DFT results

PBEsol ΔSCF on r2SCAN+rVV10 geometries gives a C atom (in a molecule with no bond to the surface; bonded to H and 2 C; one of 3 alike) of intact adsorbed pyridine on α-cristobalite SiO<sub>2</sub>(101) surface with 2.4 OSi(CH3)3 and 2.4 OH groups per nm² (coverage 0.61 per nm²) (remark: not checked against measurements; one of several forms of this termination) a core-level C 1s binding-energy shift (relative to C bonded to H and 2 C in gaseous pyridine, a mean over 3 such atoms) of -0.37 eV.
r2SCAN+rVV10 gives an α-In2Se3-type monolayer of In2S2Se (S-In-Se-In-S from the bottom) (in a form with sixfold metals and the middle anion centred (AbCaB), on the polar form's lattice) (remark: not checked against measurements) an energy relative to the polar form of -42.03 meV per 5-atom cell.